With harmonic transition-state theory on rev-vdW-DF2, we obtain for the reaction MoCp(CO)(NO)* → MoCp(NO)* + CO* on Mo(111) (remark: this method missed its lab check on barriers; a reactant or product has no intact minimum; further bonds break past the saddle) a log10 of the forward rate coefficient in s⁻¹ at 200 °C of 12.2, a log10 of the forward rate coefficient in s⁻¹ at 300 °C of 12.2 and a log10 of the forward rate coefficient in s⁻¹ at 400 °C of 12.3.
With harmonic transition-state theory on r²SCAN+rVV10//rev-vdW-DF2, we obtain for the reaction BH* → B* + H* on Ir(111) (remark: the same calculation in rev-vdW-DF2 missed its lab check on barriers) a log10 of the forward rate coefficient in s⁻¹ at 200 °C of 10.5, a log10 of the forward rate coefficient in s⁻¹ at 300 °C of 10.9, a log10 of the forward rate coefficient in s⁻¹ at 400 °C of 11.2 and a lg(k_rev/s⁻¹) at 300 °C, site-normalised, unit coverages of 11.6.
With harmonic transition-state theory on RPBE//rev-vdW-DF2, we obtain for the reaction RhCl(CO)2* + AlH2* → Rh(CO)2* + AlH2Cl* on Rh(111) (remark: a bond is so stretched that an adsorbate may be little more than its pieces; the barrier may be far too high, as the path may not begin at the reactant's lowest pose; only an estimate, as no saddle converged; further bonds break past the saddle) a lg(k_f/s⁻¹) at 200 °C, site-normalised, unit coverages of 6.4, a lg(k_f/s⁻¹) at 300 °C, site-normalised, unit coverages of 7.5, a lg(k_f/s⁻¹) at 400 °C, site-normalised, unit coverages of 8.2 and a lg(k_rev/s⁻¹) at 300 °C, site-normalised, unit coverages of -1.6.
Calculations on the reaction Ta(NH2)* → Ta* + NH2* on N-terminated ε-TaN(10-11) with harmonic transition-state theory on optB88-vdW//rev-vdW-DF2 (remark: the same calculation in rev-vdW-DF2 missed its lab check on barriers) yield a log10 of the forward rate coefficient in s⁻¹ at 200 °C of 2.8, a log10 of the forward rate coefficient in s⁻¹ at 300 °C of 4.5, a log10 of the forward rate coefficient in s⁻¹ at 400 °C of 5.8 and a lg(k_rev/s⁻¹) at 300 °C, site-normalised, unit coverages of 6.0.
With harmonic transition-state theory on rev-vdW-DF2, we obtain for surface decomposition of AlClF₂* to AlF₂* + Cl* on the Al termination of RuAl(100) (remark: this method missed its lab check on barriers) a log10 of the forward rate coefficient in s⁻¹ at 200 °C of 4.1, a log10 of the forward rate coefficient in s⁻¹ at 300 °C of 5.7, a log10 of the forward rate coefficient in s⁻¹ at 400 °C of 6.8, a lg(k_rev/s⁻¹) at 300 °C, site-normalised, unit coverages of 9.6 and a base-10 logarithm of the reactive sticking coefficient at 300 °C of 0.0.
With harmonic transition-state theory on r²SCAN+rVV10//rev-vdW-DF2, we obtain for the reaction Ru(Me-amd)* → Ru(CH3NC(CH3)NCH2)* + H* on Ru/Si-terminated CsCl-type RuSi(110) (Me-amd: N,N'-dimethylacetamidinate) (remark: the same calculation in rev-vdW-DF2 missed its lab check on barriers) a log10 of the forward rate coefficient in s⁻¹ at 200 °C of 4.0, a log10 of the forward rate coefficient in s⁻¹ at 300 °C of 5.5, a log10 of the forward rate coefficient in s⁻¹ at 400 °C of 6.6 and a lg(k_rev/s⁻¹) at 300 °C, site-normalised, unit coverages of 6.3.
With harmonic transition-state theory on RPBE//rev-vdW-DF2, we obtain for the reaction Al(CH3)2(Cp)* → Al(CH3)2* + (Cp)* on Al/Ir-terminated IrAl(110) a log10 of the forward rate coefficient in s⁻¹ at 200 °C of 8.7, a log10 of the forward rate coefficient in s⁻¹ at 300 °C of 9.5, a log10 of the forward rate coefficient in s⁻¹ at 400 °C of 10.2, a lg(k_rev/s⁻¹) at 300 °C, site-normalised, unit coverages of 7.9 and a base-10 logarithm of the reactive sticking coefficient at 300 °C of -1.4.
With harmonic transition-state theory on optB88-vdW//rev-vdW-DF2, we obtain for the surface reaction SiCl₃F* → SiCl₃* + F* on the Si-terminated IrSi(011) surface (axes b < a < c) (remark: the same calculation in rev-vdW-DF2 missed its lab check on barriers; the path may rise further; only an estimate, as no saddle converged; further bonds break past the saddle) a log10 of the forward rate coefficient in s⁻¹ at 200 °C of 2.9, a log10 of the forward rate coefficient in s⁻¹ at 300 °C of 4.5, a log10 of the forward rate coefficient in s⁻¹ at 400 °C of 5.7, a lg(k_rev/s⁻¹) at 300 °C, site-normalised, unit coverages of -7.0 and a base-10 logarithm of the reactive sticking coefficient at 300 °C of -7.3.